DFT results

formula  symmetry  functional  magnetization M [Bohr magnetons per atom]
orthorhombic V4CdO10  Amm2  PBEsol  0.1